First-principles data

Cl/Si0.5Ge0.5(100)-(2×1) at a coverage of one Cl on each dimer atom, etch step (*Si)2SiCl2 → the surface without it + SiCl2(g) (SiCl2 leaving; once the site has reacted with 1 HCl), at the Si that starts bonded to Cl at 2.06, Cl at 2.07, Si at 2.36 and Si at 2.38 Å, whose 2.36 Å bond breaks, whose 2.38 Å bond breaks, 1.22 nm² cell | r2SCAN+rVV10 (remark: includes the strain of a crowded layer; one random arrangement of the alloy; other bonds change too) | change in outward dipole moment per cell after the reaction step and removal of any gaseous product, relative to the surface before the step: 0.03 e Å
bare α-quartz SiO2(0001), closed by siloxane bridges, etch step (*O)2SiF2 + HF(g) → (*O)SiF3 + *OH (HF breaking the Si-O back bond; once the site has reacted with 2 HF), 1.44 nm² cell | r2SCAN+rVV10 | transition-state shift in the cell's outward dipole moment, referenced to the surface before the step: -0.32 e Å | outward dipole moment of the cell with the products adsorbed, relative to the unreacted surface: 0.07 e Å
hydroxylated monoclinic-phase HfO2(-111) at 2.3 terminal plus 2.3 bridging OH per nm², reaction O-H* + BBr3 → O-BBr2* + HBr (first ligand exchange), cell area 1.31 nm² | r2SCAN+rVV10 (remark: the saddle covers only a later part of the step) | Δμz per cell at the TS relative to the surface before reaction (z along the outward normal): -0.33 e Å
H-terminated Si(111) (one H per surface Si atom), etch step (*Si)3Si(OCH3) + HCl(g) → (*Si)2SiCl(OCH3) + *SiH (HCl breaking the Si-Si back bond), cell area 1.15 nm² | r2SCAN+rVV10 | transition-state shift in the cell's outward dipole moment, referenced to the surface before the step: -0.30 e Å | q_Hirshfeld(reacting Cl, TS): -0.19 e | q_Hirshfeld(reacting H, TS): -0.04 e | outward dipole moment of the cell with the products adsorbed, relative to the unreacted surface: -0.01 e Å